- ZrWTe8 in P422, #89: DFT (r2SCAN) density of states within about 0.2 eV of the Fermi energy 0.264 states/eV per atom